compound & symmetry & case & theory & remark & result \\
\hline
the reaction SiH2I2* → SiH2I* + I* on Ni/Si-terminated NiSi(111) precovered with 7.8 Ni per nm² & - & 1.16 nm² cell & rev-vdW-DF2 & this method missed its lab check on clean surfaces' barriers; the surface itself rearranges; an adsorbate has partly split; an adsorbed state may be short-lived; it may split as it lands; the path may rise further; only an estimate, as no saddle converged; further bonds break past the saddle & activation barrier from the adsorbed reactant 0.02 eV \\
HfSiO4 & I41/amd & Al on Si's site next to Ti on Hf's site, charge -1 & DFT-r2SCAN & such values missed their lab check & initial-state O 1s binding-energy shift from the perfect crystal (one atom 2.9 Å from the defect's centre) -0.96 eV; initial-state O 1s binding-energy shift from the perfect crystal (one atom 3.7 Å from the defect's centre) -0.34 eV; initial-state O 1s binding-energy shift from the perfect crystal (one atom 3.9 Å from the defect's centre) -0.30 eV; initial-state Si 2p binding-energy shift from the perfect crystal (one atom 4.1 Å from the defect's centre) -0.35 eV \\
lattice diffusion of Pt in Ir & - & - & DFT-r2SCAN & this method missed its lab check & energy of the substitutional Pt above the most stable state of Pt there 0.00 eV; energy of the pair of substitutional Pt and a vacancy on Ir sites above the most stable state of Pt there 1.50 eV \\
Ti5Si3 (titanium silicide) & P63/mcm & Nb diffusion by exchange with a vacancy, substituting for Ti, as a complex with a vacant Ti site & optB86b-vdW on r2SCAN geometries & the same calculation in r2SCAN missed its lab check & activation energy of diffusion at a fixed vacancy concentration 2.99 eV \\
4H-SiC & - & Cl-Ti pair (Cl_C–Ti_Si), 4H polytype, charge +1, spin 1, on the quasi-cubic site of C and the quasi-cubic site of Si, about Cs symmetry, nucleus: Si with 4 C at 1.87 to 1.90 Å, 4.8 Å from the atom with the most spin, mean of 2 alike & r2SCAN on HSE06 geometries & the ground state is unsure; the isotropic part lacks core polarization & isotropic ²⁹Si hyperfine coupling a -16.1 MHz; axial ²⁹Si hyperfine coupling b (A∥ = a + 2b) -0.85 MHz \\
TiN (titanium nitride) & Fm-3m & P diffusing interstitially, resting configuration: P substitutes for N and expels it, in P2 gas at 1 bar, ideal dilute solution without compound formation & PBEsol + harmonic transition-state theory on rescaled r2SCAN geometries and vibrations & not checked against measurements; the small cell strains the interstitial, raising its energy; the small cell strains the saddle, raising its energy; a lower path may have been missed & log10 of the permeability in atoms/(m s) (100 °C) -102.8; log10 of the permeability in atoms/(m s) (400 °C) -48.9; log10 of the permeability in atoms/(m s) (800 °C) -24.0 \\
W substituting for Al at the (112)[1-10] symmetric tilt grain boundary in θ-CuAl2 & - & 1.21 solute atoms per nm² & DFT-r2SCAN & not checked against measurements; may include another fault beside the boundary; a lower structure may exist & segregation energy from the same sort of site in bulk CuAl2 (negative if bound) (most stable site) -0.65 eV \\
single W adatom on the Mo_0.75Ag_0.25 top layer of Mo(110) & - & - & r2SCAN+rVV10 & this method missed its lab check on metal adatoms; the added element's arrangement is assumed; one such structure, met by chance & adsorption energy from the free atom, once it has entered or rearranged the surface -8.925 eV \\